Simulation summary

crystal & symmetry & functional & volume [Å3/atom] \\
\hline
Ti$_8$Al$_2$BiSb & P$\bar{1}$, triclinic & hybrid DFT (HSE06) & 17.4 \\